PBE, from the optical spectrum gives Sc2NF2 [P-3m1] (wavelength: 633, thickness: 10) a Drude plasma frequency of 3.73 eV.